Calculated properties

Calculations on tetragonal LaPbSc (#139) with DFT (PBEsol) yield a single-crystal elastic constant C33 of 115.9 GPa and a single-crystal elastic constant C44 of 12.32 GPa.
With DFT (PBE), we obtain for tetragonal ClFNa<sub>2</sub> (#123) a single-crystal elastic constant C33 of 63.02 GPa, a single-crystal elastic constant C44 of 14.83 GPa, a Poisson's ratio from the Hill-averaged bulk and shear moduli of 0.244, a longitudinal wave velocity of the polycrystalline aggregate of 4.910 km/s, a polycrystalline shear wave velocity of 2.857 km/s and a Debye temperature derived from elastic moduli of 355.3 K.